(O2)_i in amorphous In–Ga–Zn–O (In:Ga:Zn = 4:1:1), mean across sites adjacent to voids by HSE06 (relaxed in HSE06) (remark: a learned potential made the glass; not checked against measurements; it may sooner change its charge at most sites; a lower hop is often missed; one hop doesn't show how mobile it is; the sites that gave a value needn't be typical) => minimum E_a for one intersite jump of O2 (q = 0) 1.72 eV
Fe (iron) (space group Im-3m), substitutional Ta (Fe site) at the 1/2⟨111⟩ dislocation of screw character, 1/2⟨111⟩ dislocation, line along ⟨111⟩, one defect every 7.4 Å along the dislocation by RPBE (remark: the same calculation in r2SCAN missed its lab check; functionals differ widely in iron) => dislocation binding energy E_b (E_b > 0 means attraction) 0.07 eV
Li-substituted Pbca Hf0.5Zr0.5O2 (antipolar orthorhombic), Li/(all cations) = 6.25%, compensating O vacancy site fraction = 4.69%, cell and ions relaxed to zero stress, single Hf15Zr15Li2O61 SQS cell by r²SCAN+rVV10 (remark: not checked against measurements) => shortest lattice parameter of the pseudocubic cell 4.999 Å, intermediate-length cell edge in the pseudocubic setting 5.103 Å, maximum pseudocubic lattice parameter 5.221 Å
Ca atom dissolved interstitially in amorphous LaAlO3, ε_F = E_g/2, referenced to the VBM by DD-PBE0 on r²SCAN geometries (remark: not checked against measurements; a learned potential made the glass) => charge state with the lowest formation energy 2 e
alpha-quartz silica (space group P3221), N replacing O neighboring Na at an interstitial site, spin-1/2 center with charge -1 and roughly C1 symmetry by DD-PBE0 on HSE06 geometries (remark: this charge is never the stable one) => total spin population on the N atoms 0.00 electrons, total spin population on the Na atoms 0.13 electrons, total spin population on the O atoms 0.39 electrons, total spin population on the Si atoms 0.48 electrons
amorphous 3:1:2 indium-gallium-zinc oxide, O atom (of those within 4 Å) whose 1s level changes most at an O vacancy holding one H (charge -1; with two electrons trapped on metals) by LAK on r²SCAN geometries (remark: such values missed their lab check; a learned potential made the glass; most sites may ionize in a larger cell; some sites aren't minima in HSE06; some sites include a lasting rearrangement of the glass; most sites are probably less stable than at charge +1) => 3-site mean of the magnitude of C_Q = eQV_zz/h for O-17 bound to 2 In and 1 Zn 4.52 MHz
amorphous Al2O3 surface at a coverage of 7.2 OH per nm², surface Al atom (bonded to 5 O, and to O of the adsorbate; 1.9 Å below the adsorbate-free surface's top heavy atom) beside intact adsorbed Si(OEt)4, surface coverage 0.45 nm⁻² by PBEsol ΔSCF on r²SCAN+rVV10 geometries (remark: its lab check passed, but had no case like this; one small patch, and a learned potential made the glass; the surface is metastable, as it has a lower form) => Al 2p3/2 core-level shift with respect to the substrate line 0.73 eV
bare monoclinic-phase HfO2 (001) substrate, C atom (bonded to 3 H and In; one of 2 alike) of intact adsorbed InMe3, surface coverage 0.95 nm⁻² by r²SCAN+rVV10 (remark: the surface is metastable, as it has a lower form) => carbon–hydrogen bond length 1.09 Å, carbon–indium bond length 2.15 Å, height along the surface normal, measured from the adsorbate-free slab's topmost heavy atom 2.8 Å
restructured C54 TiSi2(001) with 7.7 Br nm⁻² adsorbed on the initially bare surface, removal of one surface atom as TiBr4(g), surface area of 1.57 nm² per cell by r²SCAN+rVV10 (remark: not checked against measurements; a rebuilt layer, which a real surface needn't reach; an upper bound) => energy required for removal at the least strongly held site found, any ligands being taken from the surface 1.49 eV
the reaction Ru(tmm)(CO)3* → Ru(tmm)(CO)2* + CO* on Ru(0001) precovered with 7.5 CO per nm², 1.59 nm² cell, tmm: trimethylenemethane by RPBE//rev-vdW-DF2 (remark: an earlier saddle may be higher) => transition-state energy relative to the gas-phase reactant 1.48 eV
reaction Ni(acac)2* → Ni(acac)* + acac* on Ni/Si-terminated NiSi(111) precovered with 3.9 I per nm², 1.54 nm² cell, acac: acetylacetonate by harmonic transition-state theory on RPBE//rev-vdW-DF2 (remark: no saddle, and the path may rise further; may be too fast, as any rise to the separated fragments isn't counted; DFT didn't follow the whole path) => base-10 logarithm of the reaction probability per incident gas molecule at 300 °C, if not blocked by the layer -24.7
rutile TiO2 with 1 In for Ti and 1 Sb for Ti in 16 formula units, lowest arrangement found, stress-free, space group P1 by DD-PBE0 on r²SCAN+rVV10 geometries (remark: not checked against measurements; the rutile cell can't hold a distortion that may lower it) => calculated bandgap 3.11 eV
isolated Co adatom on Mo(110) with 25% Zn in the top layer by GGA-PBEsol (remark: not checked against measurements; the added element's arrangement is assumed) => E_d (hopping, easiest direction) 0.905 eV, E_a for exchange with a surface atom 0.744 eV
bare monoclinic-phase ZrO2 (-111) substrate, surface Zr atom (bonded to 6 O, and to N of the adsorbate; 0.9 Å below the adsorbate-free surface's top heavy atom) beside intact adsorbed trisilylamine, surface coverage 0.75 nm⁻² by r²SCAN+rVV10 (remark: at best metastable, as a reacted form is lower) => shortest Zr-O bond distance 2.07 Å, largest bonded Zr–O distance 2.23 Å, Zr(surface)-N(adsorbate) bond distance 2.37 Å
Pr-doped m-HfO2 (P21/c), 18.8 cat% Pr, with 4.69% compensating O vacancies, cell and ions relaxed to zero stress, single Hf26Pr6O61 SQS cell by r²SCAN+rVV10 => mean Bader net atomic charge on praseodymium 2.21 e, mean Bader net atomic charge on hafnium 2.70 e, mean Bader net atomic charge on oxygen -1.37 e
addition reaction W((CH3)3CN)2(N(CH3)2)2 + NH3 → W((CH3)3CNH)((CH3)3CN)(N(CH3)2)2(NH2) in the gas phase by PW6B95-D3(BJ)//ωB97X-D3(BJ) (remark: not checked against measurements) => activation enthalpy ΔH‡ at 298 K for the singlet pathway from isolated reactants 83.1 kJ mol⁻¹
BN (boron nitride) (space group F-43m), Be replacing B neighboring Be replacing B, charge state -1, total spin 1/2, approximate point group C2v by PBEsol on HSE06 geometries => total spin population on the B atoms 0.03 electrons, total spin population on the Be atoms 0.05 electrons, total spin population on the N atoms 0.92 electrons
Sb adatom defect on a suspended 1T-ZrS2 monolayer by HSE (remark: such sites, shapes and spins missed their lab check) => N_↑ − N_↓ (q = -1) 0.0 μ_B, nearest-neighbor distance of the Sb atom (to S) in the -1 charge state 2.41 Å, out-of-plane height of Sb above the monolayer's outer atomic plane in the -1 charge state 1.31 Å, q_Bader(Sb), charge state -1 0.14 e
SiH3N(CH3)2 on the Si-terminated RhSi(011) surface (MnP type, axes b < a < c) with a precoverage of 10.1 F per nm², in-plane cell area 1.58 nm² by rev-vdW-DF2 (remark: the surface itself rearranges; the layer rearranges into a lower form than its reference; it may split as it lands; the layer has a lower arrangement that the search missed; may include a further rebuilding of the surface) => shortest interfacial H–Rh bond, adsorbate H to surface Rh 1.83 Å, d_C–N of the adsorbed species 1.46 Å, d_N–Si of the adsorbed species 1.70 Å, r_max(Si–H), adsorbate-internal bonds 1.65 Å
free-standing (111) slab of polar orthorhombic (Pca21) Hf0.5Zr0.5O2 with 6 cation layers, polar axis c, Hf and Zr in alternate planes, with 1 × (OH⁻ added on the positive face and H⁺ added on the negative face), doped with 2 Y for Hf and 1 O vacancy per 45 Å² cell, dopants in the outermost cation layer at the polarization's negative face by r²SCAN+rVV10 (remark: not checked against measurements; includes a lasting rearrangement of the host) => dopant formation energy with bixbyite Y2O3 as source and monoclinic HfO2 as sink -0.500 eV per Y
aqueous conversion of [Hf(C3H6NO3)(OH)3(H2O)] (distorted octahedral, singlet, ligand bound by 1 alcohol O and 1 carboxyl O, protonated at amine N) to [Hf(C3H5NO3)(OH)2(H2O)2] (capped octahedral, singlet, ligand bound by 1 alcohol O, 1 amine N and 1 carboxyl O), balanced by liquid water; ligand, in any protonation state: L-serinate by ωB97M-V/SMD//B3LYP-D4 with no outer waters (remark: not checked against measurements) => change in standard Gibbs free energy at 25 °C -7.8 kJ mol⁻¹
glassy LaAlO3, reaction Al-O + NH3 → Al-NH2 + H-O of one molecule with one Al-O bond, scission of one typical 1.79 Å bond, first shell of attacked Al: 4 O, of departing O: 2 Al + 1 La, O-centered angles involving this bond 93° and 126° by r²SCAN+rVV10 (remark: a learned potential made the glass; other bonds change too; the attacked bond doesn't fully break; includes a lasting rearrangement of the glass) => zero-point vibrational energy (ZPVE) correction to the saddle-point energy relative to the free molecule and the gas-free glass -0.03 eV, ZPE(products) − ZPE(free reactant molecule) − ZPE(empty glass) 0.05 eV
W2C (ditungsten carbide) (space group P-31m), Sn replacing C, most stable of the symmetry-inequivalent sites, chemical-potential limits from the pure elements or the onset of spontaneous vacancies, other compounds neglected by r²SCAN (remark: not checked against measurements) => dissolution energy of Sn from bulk Sn (W-rich) 7.26 eV, dissolution energy of Sn from bulk Sn (C-rich) 7.34 eV
cubic boron arsenide, Be replacing B neighboring H at an interstitial site, ground-state configuration in each charge state by DD-r²SCAN (remark: the pair may not be bound; not checked against measurements) => (0/2-) CTL above the VBM 1.49 eV, ∂(ε(0/-2) − E_VBM)/∂P 8 meV/GPa, pressure coefficient of the (0/-2) transition level relative to the conduction band, as depth below the CBM -14 meV/GPa